DFT results

Task: estimate the r²SCAN result for the Fe-Co-Al compound FeCoAl2 (Fm-3m) (at 15 GPa).
Answer: lattice parameter a 5.538 Å, ρ_calc 6.597 g/cc, mean NN distance 2.398 Å, shortest Fe–X distance (X in the first shell) 2.398 Å, maximum first-shell bond length around iron 2.398 Å and (V − V0)/V0 -6.376 %

Q: What does r²SCAN give for the Mg-Ag-Zn compound Mg2AgZn3 (R-3m)?
A: The lattice parameter a is 5.139 Å, the lattice parameter c is 13.10 Å, the ρ_calc is 5.860 g/cc, the mean NN distance is 2.731 Å and the average distance between Zn and its 6 nearest neighbours is 2.593 Å.

Q: What does PBEsol give for the Ti-Ir-Cu compound TiIrCu (Cmcm) (at 7.5 GPa)?
A: The lattice parameter a is 3.019 Å, the b is 12.74 Å, the lattice parameter c is 4.135 Å, the ρ_calc is 12.68 g/cc, the mean NN distance is 2.554 Å and the shortest Cu–X distance (X in the first shell) is 2.546 Å.

Task: estimate the r²SCAN result for the potassium gallium silicide KGaSi (P63/mmc).
Answer: lattice parameter a 4.150 Å, lattice parameter c 10.87 Å, ρ_calc 2.805 g/cc and mean NN distance 2.805 Å

Q: What does r²SCAN give for the Rh-Pt compound RhPt5 (C2/m)?
A: The lattice parameter a is 12.08 Å, the b is 2.770 Å, the lattice parameter c is 5.541 Å, the ρ_calc is 19.85 g/cc, the mean NN distance is 2.745 Å and the conventional-cell β is 103.3 °.

Q: What does r²SCAN give for the Sc-Ir-Ga compound ScIrGa2 (Cmcm) (under uniaxial strain of -3% in the [010] direction)?
A: The lattice parameter a is 4.202 Å, the b is 9.348 Å, the lattice parameter c is 6.759 Å, the ρ_calc is 9.422 g/cc, the mean NN distance is 2.571 Å and the shortest Ga–X distance (X in the first shell) is 2.532 Å.

Q: What does r²SCAN give for ZnGa2STe2Se (P1) (biaxial ε∥ = +0.8%, (100) plane)?
A: The lattice parameter a is 5.732 Å, the b is 5.879 Å, the lattice parameter c is 6.918 Å, the ρ_calc is 5.011 g/cc, the mean NN distance is 2.431 Å and the shortest S–X distance (X in the first shell) is 2.320 Å.

Task: estimate the r2SCAN+D3(BJ) result for CoAsO4 (C2/m).
Answer: lattice parameter a 10.21 Å, b 2.824 Å, lattice parameter c 4.839 Å, ρ_calc 5.321 g/cc, mean NN distance 1.849 Å and conventional-cell β 117.7 °

Q: What does r²SCAN give for the calcium zirconium selenide Ca6ZrSe8 (Fm-3m) (biaxial ε∥ = -1.2%, (111) plane)?
A: The lattice parameter a is 11.72 Å, the ρ_calc is 3.978 g/cc, the mean NN distance is 2.836 Å, the shortest Zr–X distance (X in the first shell) is 2.731 Å, the maximum first-shell bond length around zirconium is 2.731 Å and the ε⊥ (normal to the (111) plane) is 0.850 %.

Q: What does r²SCAN give for Zr3PdPt2Zn3In3 (Imm2) (at 10 GPa)?
A: The lattice parameter a is 4.563 Å, the b is 13.69 Å, the lattice parameter c is 6.439 Å, the ρ_calc is 10.82 g/cc, the mean NN distance is 2.771 Å and the shortest Zn–X distance (X in the first shell) is 2.748 Å.

Q: What does HSE06 give for CsGeSbI6 (P312)?
A: The lattice parameter a is 7.758 Å, the lattice parameter c is 8.811 Å, the ρ_calc is 3.937 g/cc, the mean NN distance is 3.114 Å, the shortest Sb–X distance (X in the first shell) is 3.027 Å and the maximum first-shell bond length around antimony is 3.027 Å.

Q: What does r²SCAN give for ordered Zn0.2Cd0.8S0.2Se0.8 (Imm2)?
A: The lattice parameter a is 4.206 Å, the b is 4.229 Å, the lattice parameter c is 30.13 Å, the ρ_calc is 5.348 g/cc and the mean NN distance is 2.571 Å.

Task: estimate the r²SCAN result for ordered HfGeSe0.5S0.5 (P4mm).
Answer: lattice parameter a 3.662 Å, lattice parameter c 8.105 Å, ρ_calc 9.367 g/cc and mean NN distance 2.695 Å

Task: estimate the HSE06 result for ordered CaCu2Te1.5Se0.5 (Cm) (at 1.5 GPa) (remark: doubtful: two programs disagree under PBEsol).
Answer: lattice parameter a 16.00 Å and maximum first-shell bond length around copper 2.901 Å

Task: estimate the r²SCAN result for cubic perovskite BaNbO3 (Pm-3m).
Answer: lattice parameter a 4.099 Å, ρ_calc 6.708 g/cc, mean NN distance 2.219 Å and average distance between Nb and its 6 nearest neighbours 2.049 Å
When it is measured, a = 4.093 Å (perovskite, second of two samples, powder diffraction).

Task: estimate the r²SCAN result for ordered In0.25Ga0.75P0.25As0.75 (P3m1).
Answer: lattice parameter a 4.030 Å, lattice parameter c 13.36 Å, ρ_calc 5.123 g/cc and mean NN distance 2.465 Å